Simulation summary

## the reaction Mo(CH2CHCH2)Cp(CO)2* → Mo(CH2CHCH2)(CO)2* + (Cp)* on Mo(110) precovered with 4.6 H per nm², 1.75 nm² cell
harmonic transition-state theory on rev-vdW-DF2 results
remark: this method missed its lab check on clean surfaces' barriers; a bond is so stretched that an adsorbate may be little more than its pieces; an adsorbed state may be short-lived; may be too fast, as any rise to the separated fragments isn't counted; DFT didn't follow the whole path
lg(k_fwd/s⁻¹) at 200 °C: -6.4
lg(k_fwd/s⁻¹) at 300 °C: -3.0
lg(k_fwd/s⁻¹) at 400 °C: -0.6